Calculated properties

With r²SCAN, we obtain for TiMo3CN3 [P3m1] (remark: doubtful: it includes the strain energy of another functional's geometry) an energy of mixing from TiMo3N4 and TiMo3C4 in the P-6m2 structure of 34.30 meV/atom.